First-principles data

Formula	Symmetry	Case	Method	Remark	Computed highest occupied to lowest unoccupied eigenvalue gap [eV]
In6NP5	No. 3	-	PBE	-	0.000
ZrSiS	No. 129	Ga-on-Si substitution, 12.5% Ga-doped	r2SCAN+D3(BJ)	-	0.000
α-GeTe	R3m	neutral Te vacancy, 32-atom cell	PBE	-	0.000
Hf2ZrS2Se4	No. 156	As-on-Se substitution (site 3 of 4), sublattice concentration 1/16	PBE+D3(BJ)	doubtful: the moment doesn't fit the electron count, so bands are partly filled on this k-mesh	0.000
AgAlTe2	I-42d	Sn substituting for Al, 25% Sn	PBE	-	0.000
Ga2Al2AsSb3	Pm	neutral Sb vacancy (site 3 of 3), 32-atom cell	PBEsol	-	0.000
ordered InP0.5As0.5	No. 31	Si-on-As substitution, sublattice concentration 1/8	PBEsol	-	0.000
Li2NbBiO6	No. 146	Pb-on-Li substitution (site 1 of 2), sublattice concentration 1/14	r²SCAN	-	0.000
SnSi7	P-43m	In substituting for Sn, 1 in 4	PBE	-	0.000
ordered In0.5Ga0.25Al0.25Sb	No. 160	neutral antisite In on the Sb sublattice (next to 1 Ga and 3 In), 32 atoms/cell	PBE	-	0.000
Cd3S2Se	No. 156	neutral interstitial Cd, 36 atoms/cell	HSE06	doubtful	0.501
ordered Sn0.125Si0.375Ge0.5	No. 8	C-on-Ge substitution (site 3 of 4), 12.5% C-doped	GFN1-xTB (tight binding)	-	0.000
ordered In0.5Ga0.5Se	No. 164	Pb-on-In substitution, 12.5% Pb doping, -1.2% biaxial strain in the (0001) plane	LDA	doubtful: the moment doesn't fit the electron count, so bands are partly filled on this k-mesh	0.000
GeSb2SeTe3	-	2D sheet	PBEsol	-	0.146
TeSe	No. 5	Br-on-Te substitution (site 2 of 2), 16.7% Br-doped	PBEsol	-	0.000
ordered MoSe0.25Te1.75	No. 6	neutral Te-site vacancy (site 7 of 7), 24 atoms/cell	r²SCAN	-	0.039